Within r2SCAN+D3(BJ), a Cl dopant on an O site (Cl_O) (site 1 of 4) in SrSnO3 [C2221, No. 20] (1-in-24 replacement) is found to have a substitution energy of 3.80 eV.
Within PBEsol, a Cd dopant on an Ag site (Cd_Ag) (site 1 of 2) in Ag3Sn [I4/mmm, No. 139] (1-in-24 replacement) is found to have a substitution energy of 0.21 eV.
In substituting for Si (site 1 of 6) in Si3C2Ge [P1] (1 in 12) was studied in vdW-DF2 (remark: doubtful: it includes the strain energy of another functional's geometry), where its substitution energy equals 1.98 eV.
Within PBEsol, an In dopant on a Nb site (In_Nb) in NbO [Pm-3m, No. 221] (1-in-12 replacement) is found to have a substitution energy of 2.91 eV.
Within PBEsol, Cu substituting for Co in Mg2RuCoSb2 [C2/c] (1 in 4) is found to have a substitution energy of 0.26 eV.
Within HSE06, a Ga dopant on a Si site (Ga_Si) in Fe5B2Si [Fmmm, No. 69] (1-in-4 replacement) (remark: doubtful: it includes the strain energy of another functional's geometry) is found to have a substitution energy of 0.73 eV.
An In dopant on a Ga site (In_Ga) (site 3 of 7) in Ga7P4As2Sb [R3m, No. 160] (1-in-21 replacement) was studied in HSE06, where its substitution energy equals 0.38 eV.
Fe substituting for Mo in beta-MoB2 [R-3m] (1 in 8) was studied in HSE06, where its substitution energy equals 3.18 eV.
A Zn dopant on a Si site (Zn_Si) in HP3-SiS2 (1-in-8 replacement) was studied in r2SCAN, where its substitution energy equals 3.04 eV.
Within PET-MAD-S 1.6 (machine-learned potential), Ga substituting for Si in Co2AlSi2 [P-3m1] (1 in 18) is found to have a substitution energy of 0.53 eV.
Within r2SCAN, an I dopant on a Te site (I_Te) (site 3 of 5) in W4Se3Te5 [P3m1, No. 156] (1-in-15 replacement) (remark: doubtful: it includes the strain energy of another functional's geometry) is found to have a substitution energy of 1.44 eV.
A Mg dopant on a Zn site (Mg_Zn) (site 1 of 6) in AgZn3InS5 [P1, No. 1] (1-in-12 replacement) was studied in HSE06, where its substitution energy equals -1.20 eV.
Within LDA, a Ta dopant on a Zr site (Ta_Zr) in Zr2N2Te [P-3m1, No. 164] (1-in-12 replacement) (remark: doubtful: it includes the strain energy of another functional's geometry) is found to have a substitution energy of 1.75 eV.
Within PBEsol, a Ga dopant on a Si site (Ga_Si) (4-fold site) in Sr2Cu4ZnSi3 [C222, No. 21] (1-in-9 replacement) is found to have a substitution energy of 0.09 eV.
A Ta dopant on a Hf site (Ta_Hf) in ScHfZr2 [P4/mmm, No. 123] (1-in-8 replacement) was studied in mBEEF (remark: doubtful: it includes the strain energy of another functional's geometry), where its substitution energy equals 0.56 eV.
Within r2SCAN, Ge substituting for Sb in Al6P5Sb [C2] (1 in 4) (remark: doubtful) is found to have a substitution energy of 1.27 eV.
Within HSE06, a Si dopant on a P site (Si_P) (site 3 of 4) in InAl6P4As3 [R3m, No. 160] (1-in-12 replacement) (remark: doubtful: it includes the strain energy of another functional's geometry) is found to have a substitution energy of 2.72 eV.
A B dopant on a C site (B_C) (site 5 of 5) in SiC [P3m1, No. 156] (1-in-20 replacement) was studied in LDA (remark: doubtful: it includes the strain energy of another functional's geometry), where its substitution energy equals 2.04 eV.
A Zn dopant on an Al site (Zn_Al) (8-fold site) in RuRh2Al3 [P4/mmm, No. 123] (1-in-12 replacement) was studied in LDA (remark: doubtful: it includes the strain energy of another functional's geometry), where its substitution energy equals 1.36 eV.
Within PBEsol, a Bi dopant on a Sn site (Bi_Sn) in Sc3RuCo2Sn3 [P-62m, No. 189] (1-in-9 replacement) is found to have a substitution energy of 0.53 eV.
A Ti dopant on a Hf site (Ti_Hf) (6-fold site) in Ti2Ni-type Hf2Rh (1-in-16 replacement) was studied in r2SCAN, where its substitution energy equals 0.05 eV.
A Bi dopant on a Te site (Bi_Te) (site 2 of 4) in BaCu6SeTe6 [P2, No. 3] (1-in-12 replacement) was studied in r2SCAN, where its substitution energy equals 1.05 eV.
Within LDA, Zr substituting for Hf (site 2 of 3) in Hf3TaAl2C2 [P3m1] (1 in 12) (remark: doubtful: it includes the strain energy of another functional's geometry) is found to have a substitution energy of 0.12 eV.
Within r2SCAN, a C dopant on a N site (C_N) (next to 4 In) in In4GaAlN6 [R3, No. 146] (1-in-12 replacement) is found to have a substitution energy of 3.53 eV.
A Mn dopant on a Fe site (Mn_Fe) in Fe2AlB2 MAB phase (1-in-10 replacement) was studied in r2SCAN (remark: doubtful), where its substitution energy equals -0.07 eV.
V substituting for Cu in CuCNS [P63mc] (1 in 8) was studied in r2SCAN, where its substitution energy equals 0.80 eV.
A Zr dopant on an In site (Zr_In) in thortveitite-type In2Si2O7 (1-in-8 replacement) was studied in LDA (remark: doubtful: it includes the strain energy of another functional's geometry), where its substitution energy equals -3.64 eV.
P substituting for C in Sc2ZrAlC [P4/mmm] (1 in 6) was studied in HSE06, where its substitution energy equals 0.42 eV.
A Bi dopant on a Ru site (Bi_Ru) in Ba3ZrRu2O9 [P63/mmc, No. 194] (1-in-4 replacement) was studied in HSE06 (remark: doubtful: the cell isn't fully relaxed), where its substitution energy equals 0.84 eV.
A vanadium dopant on a Ta site in TiTaMo2 [P4/mmm, No. 123] (1-in-8 replacement) was studied in PET-MAD-S 1.6 (machine-learned potential), where its substitution energy equals 0.27 eV.
Within HSE06, a Pb dopant on an Al site (Pb_Al) in WAl12 [Im-3, No. 204] (1-in-24 replacement) (remark: doubtful) is found to have a substitution energy of 1.25 eV.
Cd substituting for As in Cu3AsSe4 [I-42m] (1 in 4) was studied in AM05 (remark: doubtful: it includes the strain energy of another functional's geometry), where its substitution energy equals -0.52 eV.